Computed values

| Formula | Space group | Case | Theory | Remark | Calculated band gap [eV] | experiment |
|---|---|---|---|---|---|---|
| Ag2Au6GeSb | C2 | - | HISS | - | 0.00 | - |
| Au-Zn compound Au4Zn5 | I4/mmm | at the lattice parameters of Cu4Zn5 | r2SCAN | - | 0.00 | - |
| indium gallium aluminum arsenide (InGa2AlAs4) | Pm | - | PBE0@PBE | - | 1.61 | - |
| tin indium selenide (SnIn4Se7) | P-3m1 | - | HSE06 | - | 0.00 | - |
| dimorphite (As4S3) | - | - | mBEEF | doubtful: the cell may not be fully relaxed | 2.55 | - |
| Ta5Cr2 | R-3m | - | optPBE-vdW | - | 0.00 | - |
| cesium yttrium cadmium chloride (CsYCdCl6) | P312 | at the lattice parameters of CsScCdCl6 | r2SCAN | - | 5.00 | - |
| europium cobalt phosphide (EuCo4P3) | P4/mmm | at the lattice parameters of EuCu4P3 | HSE06 | - | 0.00 | - |
| Ni-Cu-Ga compound Ni3Cu3Ga2 | Pmmm | -1.5% biaxial strain parallel to (010) | HSE06 | - | 0.00 | - |
| Ca-Zn compound CaZn | P4/mmm | - | vdW-DF3-opt2 | - | 0.00 | - |
| B20 CrGe | - | - | TASK | - | 0.00 | - |
| BiTaO4 | I41/amd | - | DSH | - | 4.75 | BiTaO4 (phase not stated): band gap = 2.7 eV |
| ClFH8N2 | F-43m | - | LDA | - | 5.11 | - |
| Nb-Co-Ag compound NbCo2Ag | P4/mmm | P4/mmm configuration, 67% heteroatomic pairs | AM05 | - | 0.00 | - |
| N4S3SeSr10 | P1 | under biaxial strain of -3% in the (010) plane, other dimensions fixed | HSE03 | - | 1.52 | - |
| W-Pt compound W3Pt | Pm-3n | at the lattice parameters of V3Pt | HSE06 | - | 0.00 | - |
| TiSSe | - | sheet, +1% uniaxial strain in its plane, at right angles to a shortest lattice vector | HSE06 | doubtful: the step to a band edge, which was taken from another method's bands, may not hold here | 0.00 | - |
| Sr-Ca compound SrCa6 | R-3 | - | HSE06 | - | 0.00 | - |
| silver nickel lead oxide (Ag2NiPbO4) | P2/m | - | PBEsol+DMFT | not the ground state | 0.37 | - |
| BaMgO8SSe | R3 | - | PBEsol | - | 4.04 | - |
| Ca2Au4GaGe3 | P-4m2 | at 2 GPa | PBEsol+SOC | - | 0.00 | - |
| C8H6F4 | P-1 | - | HSE06+D3(BJ) | - | 4.62 | - |
| CdClI | P21/m | - | HSE06 | - | 3.36 | - |
| ordered In0.5Al0.5Sb | P63mc | at the lattice parameters of GaAlSb2 | TPSS | - | 0.00 | - |